1. Ho5Ni2In4 (Pbam): r²SCAN mean Bader charge (Ho) 1.36 e, mean Bader charge (Ni) -1.33 e, mean Bader charge (In) -1.04 e
2. Hf2Rh4Pt2B (I4/mmm): r²SCAN mean Bader charge (Hf) 1.90 e, mean Bader charge (Rh) -0.55 e, mean Bader charge (Pt) -0.96 e, mean Bader charge (B) 0.31 e
3. BaSb(PO4)2 (P-3): r²SCAN mean Bader charge (Ba) 1.71 e, mean Bader charge (Sb) 2.62 e, mean Bader charge (P) 3.86 e, mean Bader charge (O) -1.51 e
4. MgPt7Sb2 (I4/mmm): r²SCAN mean Bader charge (Mg) 1.67 e, mean Bader charge (Pt) -0.52 e, mean Bader charge (Sb) 0.97 e
5. Ir2VAl (P4/mmm): r²SCAN mean Bader charge (Ir) -1.76 e, mean Bader charge (V) 1.27 e, mean Bader charge (Al) 2.24 e
6. CsCl-type ErCd: r²SCAN mean Bader charge (Er) 1.40 e, mean Bader charge (Cd) -1.40 e
7. La2Au2Bi (P4/mbm): r2SCAN+rVV10 mean Bader charge (La) 1.56 e, mean Bader charge (Au) -1.22 e, mean Bader charge (Bi) -0.68 e
8. Tl3I2Cl (C2/c): r2SCAN+rVV10 mean Bader charge (Tl) 0.63 e, mean Bader charge (I) -0.58 e, mean Bader charge (Cl) -0.73 e
9. ordered CaPtIn1.5Ga0.5 (Cm): r²SCAN mean Bader charge (Ca) 1.40 e, mean Bader charge (Pt) -1.58 e, mean Bader charge (In) 0.09 e, mean Bader charge (Ga) 0.09 e
10. CsBiCuBr6 (P1): r2SCAN+U+rVV10 mean Bader charge (Cs) 0.87 e, mean Bader charge (Bi) 1.52 e, mean Bader charge (Cu) 0.79 e, mean Bader charge (Br) -0.53 e
11. La4Ni (I4/m): r²SCAN mean Bader charge (La) 0.42 e, mean Bader charge (Ni) -1.67 e
12. NaPd3Sn2 (P6mm): r²SCAN mean Bader charge (Na) 0.82 e, mean Bader charge (Pd) -0.56 e, mean Bader charge (Sn) 0.43 e
13. AlPaTiO6 (P-31c): r²SCAN mean Bader charge (Al) 2.59 e, mean Bader charge (Pa) 3.09 e, mean Bader charge (Ti) 2.36 e, mean Bader charge (O) -1.34 e
14. MgHf4GaC2 (P-6m2): r²SCAN mean Bader charge (Mg) 1.11 e, mean Bader charge (Hf) 1.13 e, mean Bader charge (Ga) -1.08 e, mean Bader charge (C) -2.29 e
15. SrAg4In6 (P-6m2): r²SCAN mean Bader charge (Sr) 1.43 e, mean Bader charge (Ag) -0.54 e, mean Bader charge (In) 0.12 e
16. NaTlGeF6 (P312): r²SCAN mean Bader charge (Na) 0.91 e, mean Bader charge (Tl) 0.94 e, mean Bader charge (Ge) 2.79 e, mean Bader charge (F) -0.77 e